crystal, symmetry, theory, result
ordered Mg0.2Hg0.8S0.2Te0.8, Imm2, DFT-PBEsol, formation energy from the elements -0.32 eV/atom
MoNb2Ru3, P4/mmm, BEEF-vdW, DOS within ~0.2 eV of E_F 1.308 states/eV per atom